According to LDA, the (0 0 1) surface of tetragonal ZrNi<sub>4</sub>P<sub>2</sub> in P4<sub>2</sub>/mnm, no. 136 (t<sub>film</sub> = 5.3 Å) has a density of states N(E) averaged over approximately E<sub>F</sub> ± 0.2 eV of 0.838 states/eV per atom.